Calculated properties

NH$_2$-terminated α-cristobalite SiO$_2$(101) (4.9 NH$_2$/nm²), band of the symmetric N-H stretch of weakly hydrogen-bonded NH2 bonded to Si (the lower in wavenumber of 2 such; one mode per cell) at the reacting site before the step N-H* + Hf(NEtMe)4 → N-Hf(NEtMe)3* + HNEtMe, 1.6 nm² surface cell by r2SCAN+rVV10 (remark: one of several forms of this termination) -> mean length of the stretching bonds 1.018 Å, Cartesian force constant between the bond's two atoms (along the bond) 40.0 eV/Å², hydrogen-bond length from H to N 2.44 Å
clean Si(001)-(2×1) surface, band of the Si-H stretch of SiH bonded to three Si (one mode per cell) at the reacting site after the step Si2H6(g) → Si2H5* + H* (at neighbouring atoms of two dimers in one row (bare Si and bare Ge)), 2.4 nm² surface cell by r2SCAN+rVV10 (remark: the product may have lower forms) -> mean length of the stretching bonds 1.494 Å, Cartesian force constant between the bond's two atoms (along the bond) 15.9 eV/Å²